Formula, Space group, System, Functional, Computed band gap [eV]
orthorhombic Tl3AgAl2F10, "Pmm2, No. 25", -, HSE, 5.36
PbTe2, Pnnm, "(010) surface, 11.8 Å film", r²SCAN, 0.34
tetragonal AgSnBi(110) surface, "I4mm, No. 107", 11.9 Å film, HISS, 0.00
tetragonal LaRh2P2(100) surface, "P4/nmm, No. 129", 6.2 Å film, HISS, 0.00
rhombohedral LaYO2, "R-3m, No. 166", -, AM05, 0.00
trigonal FeCo3Ni8(10-10) surface, "P-31m, No. 162", 11.0 Å film, HSEsol, 0.00
tetragonal Mg4Sc5Al(110) surface, "P4/mmm, No. 123", 9.9 Å film, r²SCAN, 0.00
orthorhombic LaCo2Ga5(010) surface, "Immm, No. 71", 13.7 Å film, r²SCAN, 0.00